First-principles data

interstitial O in amorphous InGaZnO4 (at a site where it rests at charge 0 as a peroxide ion, with O bonded to Ga at 2.05 Å, and O bonded to In at 2.15 Å, In at 2.21 Å, In at 2.65 Å) was studied in HSE06 hybrid DFT (remark: a learned potential made the glass; not checked against measurements, and a related check on crystals missed; a single hole may be bound too weakly; one site in one model), where its transition level below conduction band (0/-1) equals 0.44 eV, its transition level below conduction band (-1/-2) equals 1.04 eV, its transition level above valence band (0/-1) equals 2.03 eV and its transition level above valence band (-1/-2) equals 1.44 eV.